Simulation summary

orthorhombic FePd5 [#65]; r2SCAN, for the best-conducting or the mean polarisation; energy ħω_pl of the lowest plasma resonance (highest-conductivity or mean polarisation) 7.79 eV
trigonal Sc6O [#162]; r2SCAN+rVV10, for the best-conducting or the mean polarisation (remark: above a zero of ε1 at 0.16 eV that is too damped to count); energy ħω_pl of the lowest plasma resonance (highest-conductivity or mean polarisation) 12.91 eV
Mo3Si [P42/nbc]; r2SCAN, for the best-conducting or the mean polarisation (remark: above a zero of ε1 at 2.64 eV that is too damped to count); energy ħω_pl of the lowest plasma resonance (highest-conductivity or mean polarisation) 23.13 eV
LaCoGe [P4/nmm]; r2SCAN, for the best-conducting or the mean polarisation (remark: above a zero of ε1 at 0.50 eV that is too damped to count); energy ħω_pl of the lowest plasma resonance (highest-conductivity or mean polarisation) 14.36 eV
hexagonal ThRhSn [#189], wavelength: 633, thickness: 10; r2SCAN, for the best-conducting or the mean polarisation (remark: above a zero of ε1 at 0.49 eV that is too damped to count); energy ħω_pl of the lowest plasma resonance (highest-conductivity or mean polarisation) 14.40 eV
tetragonal TaMo2Be2 [#127], wavelength: 633, thickness: 10; r2SCAN, for the best-conducting or the mean polarisation (remark: above a zero of ε1 at 1.44 eV that is too damped to count); energy ħω_pl of the lowest plasma resonance (highest-conductivity or mean polarisation) 22.04 eV
D019 Ti3In [P63/mmc]; r2SCAN, for the best-conducting or the mean polarisation (remark: above a zero of ε1 at 0.36 eV that is too damped to count); energy ħω_pl of the lowest plasma resonance (highest-conductivity or mean polarisation) 5.60 eV
tetragonal Sc2Ag3 [#139], wavelength: 633, thickness: 10; r2SCAN, for the best-conducting or the mean polarisation (remark: above a zero of ε1 at 2.09 eV that is too damped to count); energy ħω_pl of the lowest plasma resonance (highest-conductivity or mean polarisation) 10.73 eV
tetragonal Ag2CuSbTe4 [#121]; r2SCAN+rVV10, for the best-conducting or the mean polarisation (remark: above a zero of ε1 at 0.67 eV that is too damped to count); energy ħω_pl of the lowest plasma resonance (highest-conductivity or mean polarisation) 13.95 eV
hexagonal IrAl3 [#194], wavelength: 633, thickness: 10; r2SCAN, for the best-conducting or the mean polarisation (remark: above a zero of ε1 at 0.76 eV that is too damped to count); energy ħω_pl of the lowest plasma resonance (highest-conductivity or mean polarisation) 19.68 eV
cubic Sc11Os4 [#225]; r2SCAN, for the best-conducting or the mean polarisation (remark: above a zero of ε1 at 1.04 eV that is too damped to count); energy ħω_pl of the lowest plasma resonance (highest-conductivity or mean polarisation) 14.02 eV
tetragonal Nb7Mo5 [#123]; r2SCAN, for the best-conducting or the mean polarisation (remark: above a zero of ε1 at 3.38 eV that is too damped to count); energy ħω_pl of the lowest plasma resonance (highest-conductivity or mean polarisation) 11.01 eV
tetragonal HfNbSn [#139]; r2SCAN+rVV10, for the best-conducting or the mean polarisation (remark: above a zero of ε1 at 1.19 eV that is too damped to count); energy ħω_pl of the lowest plasma resonance (highest-conductivity or mean polarisation) 18.01 eV
monoclinic Au2TeS2 [#12]; r2SCAN+rVV10, for the best-conducting or the mean polarisation (remark: above a zero of ε1 at 1.58 eV that is too damped to count); energy ħω_pl of the lowest plasma resonance (highest-conductivity or mean polarisation) 15.61 eV
hexagonal Y2Ni12P7 [#174]; r2SCAN+rVV10, for the best-conducting or the mean polarisation (remark: above a zero of ε1 at 1.73 eV that is too damped to count); energy ħω_pl of the lowest plasma resonance (highest-conductivity or mean polarisation) 20.02 eV
orthorhombic Ho3Ga4 [#71]; r2SCAN+rVV10, for the best-conducting or the mean polarisation (remark: above a zero of ε1 at 0.88 eV that is too damped to count); energy ħω_pl of the lowest plasma resonance (highest-conductivity or mean polarisation) 14.10 eV
Sc3AlSi2 [Immm]; r2SCAN, for the best-conducting or the mean polarisation (remark: above a zero of ε1 at 0.88 eV that is too damped to count); energy ħω_pl of the lowest plasma resonance (highest-conductivity or mean polarisation) 15.69 eV
monoclinic Y2Bi2O [#12]; r2SCAN, for the best-conducting or the mean polarisation (remark: above a zero of ε1 at 0.95 eV that is too damped to count); energy ħω_pl of the lowest plasma resonance (highest-conductivity or mean polarisation) 13.97 eV
Fe2Ni3 [I4/mmm]; r2SCAN, for the best-conducting or the mean polarisation; energy ħω_pl of the lowest plasma resonance (highest-conductivity or mean polarisation) 11.72 eV
orthorhombic CaTaB4 [#55]; r2SCAN, for the best-conducting or the mean polarisation (remark: above a zero of ε1 at 0.74 eV that is too damped to count); energy ħω_pl of the lowest plasma resonance (highest-conductivity or mean polarisation) 18.72 eV
tetragonal Sc2N [#141]; r2SCAN, for the best-conducting or the mean polarisation (remark: above a zero of ε1 at 0.45 eV that is too damped to count); energy ħω_pl of the lowest plasma resonance (highest-conductivity or mean polarisation) 12.39 eV
monoclinic Y4Co4Ga [#12]; r2SCAN, for the best-conducting or the mean polarisation; energy ħω_pl of the lowest plasma resonance (highest-conductivity or mean polarisation) 13.59 eV
rhombohedral Sc3SbTe2 [#166]; r2SCAN+rVV10, for the best-conducting or the mean polarisation (remark: above a zero of ε1 at 1.25 eV that is too damped to count); energy ħω_pl of the lowest plasma resonance (highest-conductivity or mean polarisation) 16.36 eV
orthorhombic ErFe2Al [#51]; r2SCAN, for the best-conducting or the mean polarisation (remark: above a zero of ε1 at 0.70 eV that is too damped to count); energy ħω_pl of the lowest plasma resonance (highest-conductivity or mean polarisation) 14.95 eV